First-principles data

| compound | space group | functional | density [g/cm³] | energy above competing phases [meV/atom] | cohesive energy [eV/atom] | states at Fermi level [per eV per atom] |
|---|---|---|---|---|---|---|
| PtZnAl3 | P3m1 | GGA-PBE | 6.82 | 129 | 3.80 | 0.30 |